Simulation summary

clean Ru(0001) surface, surface Ru atom (bonded to H and 9 Ru, and to Si of the adsorbate; 0.1 Å above the adsorbate-free surface's top heavy atom; one of 2 alike) beside reacted SiH2(NMe2)2 (split into C4H13N2Si (on Ru) and H (on Ru)), θ = 0.99 nm⁻² by r2SCAN on r2SCAN+rVV10 geometries (remark: other products may be lower) → Q_Bader of Ru (ground state) -0.27 e, Bader atomic charge q(Ru) in the core-hole final state, hole charge counted -0.53 e, range of initial-state Ru 3d5/2 core-level shifts among like atoms (max − min) 0.10 eV
pristine RuAl(110), surface Ru atom (bonded to 6 Al and 4 Ru, and to O of the adsorbate; 0.1 Å above the adsorbate-free surface's top heavy atom) beside intact adsorbed N2O, θ = 1.00 nm⁻² by r2SCAN on r2SCAN+rVV10 geometries (remark: at best metastable, as a reacted form is lower) → Q_Bader of Ru (ground state) -1.32 e, Bader atomic charge q(Ru) in the core-hole final state, hole charge counted -1.25 e